crystal & space group & theory & volume [Å^3/atom] \\
\hline
rubidium calcium chloride (RbCaCl$_3$) & R3c & PET-OMat-S+D3(BJ) (machine-learned potential) & 30.0 \\
Y$_5$AgSeS$_3$ & Cm & PET-MAD-S 1.6 (machine-learned potential) & 22.8 \\
VPt$_8$ & I4/mmm & MEAM (force field) & 14.8 \\
W$_3$Se$_2$S$_3$Te & Cm & PET-OMat-S+D3(BJ) (machine-learned potential) & 19.6 \\
Sc$_6$PtS$_2$ & P$\bar{6}$2m & MS0 & 19.4 \\
NiPd$_3$Cu$_2$Sn$_2$ & Pmmm & HSEsol+SOC & 14.4 \\
LaPtPdIn & P$\bar{6}$m2 & PET-MAD-S 1.6 (machine-learned potential) & 22.0 \\
Pt$_2$NiAg & R$\bar{3}$m & PET-OMat-S (machine-learned potential) & 14.9 \\
Ti2V2SiC2 & C2/m & r2SCAN meta-GGA & 13.3 \\
Sr6TiO8 & Fm-3m & r2SCAN meta-GGA & 16.9 \\
Zr4TiZn5 & P4/mmm & DFT (PBEsol) & 17.2 \\
ordered CrIn$_2$Se$_{0.5}$S$_{3.5}$ & Cm & PET-OMat-S (machine-learned potential) & 22.8 \\